{"formula": "TaTi2Ni3Al18", "sg": "C2", "xc": "r2SCAN+rVV10", "remark": "doubtful: it includes the strain energy of another functional's geometry", "ΔE_mix vs. C2 TiNiAl6 and C2 TaNiAl6 [meV per atom]": 0.798}